Computed values

DFT-r2SCAN gives Ni at the Σ7 (321)[-111] symmetric tilt grain boundary in bcc Mo (substituting for Mo, 5.38 solute atoms per nm²) (remark: the solute changed the boundary's structure) a shortest Ni-Mo distance of 2.38 Å, a shortest Ni-Ni distance of 2.73 Å, a Bader charge of the Ni solute of -0.62 e and an expansion normal to the boundary, relative to the clean one of -0.35 Å.